{"compound": "Bi3SbTe6", "space_group": "R-3m", "system": "B on Te's site, an ordered alloy, on the 3a site with 6 Bi neighbours at a mean 3.26 Å", "method": "hybrid DFT (HSE06)", "shortest B–Sb bond length, q = +5 [Å]": 2.27, "off-center displacement of B (charge state +5) [Å]": 5.04, "shortest B–Te bond length, q = +1 [Å]": 2.29, "off-center displacement of B (charge state +1) [Å]": 5.12, "shortest B–Bi bond length, q = -3 [Å]": 2.69, "off-center displacement of B (charge state -3) [Å]": 0.00}